When a Zn atom (bonded to 4 O; 3.40 Å from the defect) at an O vacancy holding one H (charge -1; as H on metal; the missing O was bonded to 2 In, 1 Ga and 1 Zn; nearest metals Zn at 1.6 Å, In at 2.0 Å, In at 2.7 Å, Ga at 3.3 Å and Zn at 3.4 Å) in amorphous InGaZnO4 of low density (5.53 g/cm³) is calculated with HSE06 on r²SCAN geometries (remark: such values missed their lab check; a learned potential made the glass; metals trap two of the electrons, and in HSE06 such forms are almost never as stable as charge +1; includes a lasting rearrangement of the glass), the QCC C_Q for Zn-67 is 10.9 MHz.